* ZrTiV2N4 [#166], point defect P(N) (next to 3 Ti and 3 Zr), doped with 4.17% phosphorus: DFT-r2SCAN (remark: doubtful: the cells may differ in a second way, such as a distortion that only some of them made, so their differences needn't come from the stated change) electronic DOS in a window of about ±0.4 eV centered on the Fermi energy 0.544 states/eV per atom
* BaIrGa2 [#194], point defect H(i) (q = 0), simulation box of 32 atoms: DFT-HSE06 electronic DOS in a window of about ±0.4 eV centered on the Fermi energy 0.516 states/eV per atom
* Hf3Rh2NiInAl2 [#8], point defect Al(Rh) (q = 0), simulation box of 27 atoms: DFT-HSE06 electronic DOS in a window of about ±0.4 eV centered on the Fermi energy 0.277 states/eV per atom
* RhPdO2 [#166]: DFT-r2SCAN electronic DOS in a window of about ±0.4 eV centered on the Fermi energy 0.205 states/eV per atom
* Ni3Cu3S8 [#166]: DFT-HSE06 electronic DOS in a window of about ±0.4 eV centered on the Fermi energy 0.472 states/eV per atom
* Ba2AuN2 [#2], point defect V(Ba) (q = 0), simulation box of 30 atoms: HSE12s electronic DOS in a window of about ±0.4 eV centered on the Fermi energy 0.407 states/eV per atom
* gamma-Nb4N3 [I4/mmm], Pb substituting for Nb (5-fold site), 12.5% Pb: HSEsol electronic DOS in a window of about ±0.4 eV centered on the Fermi energy 0.320 states/eV per atom
* CaFeSn3 [I4mm], neutral Sn vacancy (2-fold site), 25-atom cell: DFT-PBEsol electronic DOS in a window of about ±0.4 eV centered on the Fermi energy 0.723 states/eV per atom, spin polarisation near the Fermi level -32.23 %, total magnetic moment per cell 7.83 μB, largest local spin magnetic moment μ_spin 2.015 μB
* PtAl3 [Cmcm]: LAK electronic DOS in a window of about ±0.4 eV centered on the Fermi energy 0.248 states/eV per atom
* VMoO5 [Cm]: DFT-r2SCAN electronic DOS in a window of about ±0.4 eV centered on the Fermi energy 0.215 states/eV per atom
* ScNbCo4 [F-43m], Zn substituting for Co, 1 in 16: DFT-HSE06 electronic DOS in a window of about ±0.4 eV centered on the Fermi energy 0.729 states/eV per atom
* FeCo7Ni2 [#156], point defect Ru(Co) (site 2 of 7), doped with 14.3% ruthenium: DFT-PBEsol electronic DOS in a window of about ±0.4 eV centered on the Fermi energy 1.112 states/eV per atom, spin polarisation near the Fermi level -34.12 %, total magnetic moment per cell 12.65 μB, largest local spin magnetic moment μ_spin 2.378 μB
* Ti2CrSi2 [P4/mbm]: DFT-HSE06 electronic DOS in a window of about ±0.4 eV centered on the Fermi energy 0.327 states/eV per atom
* Ca3ZrPd4 [#123], point defect Hf(Zr), substituted fraction x = 1/4: DFT-PBEsol electronic DOS in a window of about ±0.4 eV centered on the Fermi energy 0.491 states/eV per atom
* Cr3HfTi2N6 [P3m1]: DFT-HSE06 electronic DOS in a window of about ±0.4 eV centered on the Fermi energy 0.190 states/eV per atom, spin polarisation near the Fermi level -6.07 %, largest local spin magnetic moment μ_spin 2.616 μB
* Sc5Ge3 [#193], point defect Ta(Ge), substituted fraction x = 1/12: r2SCAN+D3(BJ) electronic DOS in a window of about ±0.4 eV centered on the Fermi energy 0.637 states/eV per atom
* NbSi [#198], point defect H(i) (q = 0), simulation box of 32 atoms: SCAN electronic DOS in a window of about ±0.4 eV centered on the Fermi energy 0.410 states/eV per atom
* TiNi4Cu3 [#69]: DFT-PBEsol electronic DOS in a window of about ±0.4 eV centered on the Fermi energy 0.647 states/eV per atom
* RhCu3 [I4/mmm], Fe substituting for Cu (site 1 of 2), 1 in 24: DFT-r2SCAN electronic DOS in a window of about ±0.4 eV centered on the Fermi energy 0.690 states/eV per atom, spin polarisation near the Fermi level -14.96 %, total magnetic moment per cell 5.855 μB, largest local spin magnetic moment μ_spin 3.409 μB
* Ag5ZnIn [#123]: r2SCAN+rVV10 electronic DOS in a window of about ±0.4 eV centered on the Fermi energy 0.321 states/eV per atom
* CoPt3Ni2 [#65]: GAM electronic DOS in a window of about ±0.4 eV centered on the Fermi energy 1.192 states/eV per atom, spin polarisation near the Fermi level -64.59 %, largest local spin magnetic moment μ_spin 2.092 μB
* Pt3S2Se2Te2 [P3m1], neutral Te-on-Pt antisite (next to 3 S and 3 Se), 36-atom cell: DFT-r2SCAN electronic DOS in a window of about ±0.4 eV centered on the Fermi energy 0.281 states/eV per atom
* Sr2Zn5Sn3 [#35], point defect Ba(Sr) (next to 4 Sn and 12 Zn), substituted fraction x = 1/6: BEEF-vdW electronic DOS in a window of about ±0.4 eV centered on the Fermi energy 0.298 states/eV per atom
* Zr6VSb2 [P31m], neutral Zr vacancy (11-fold site), 27-atom cell: DFT (LDA) electronic DOS in a window of about ±0.4 eV centered on the Fermi energy 0.979 states/eV per atom